DFT results

1. a single W adatom on bare MgO(100): rev-vdW-DF2 (remark: the same calculation in r2SCAN+rVV10 missed its lab check on barriers; assumes that the spin changes freely along the path) ΔE_hop, easy direction 1.091 eV
2. single Mo adatom on the W_0.75Ta_0.25 top layer of W(110): RPBE (remark: not checked against measurements; the added element's arrangement is assumed) ΔE_hop, easy direction 1.326 eV
3. a single Zn adatom on Ta(110): r2SCAN+rVV10 (remark: this method missed its lab check on barriers) ΔE_hop, easy direction 0.177 eV
4. a single Ru adatom on Cu(100) with a quarter monolayer of O: r2SCAN+rVV10 (remark: not checked against measurements; the adatom is metastable, as it's lower once it enters or rearranges the surface; it may sink or react before it hops; a lower route may have been missed; functionals disagree on its spin; the added element's arrangement is assumed) ΔE_hop, easy direction 0.894 eV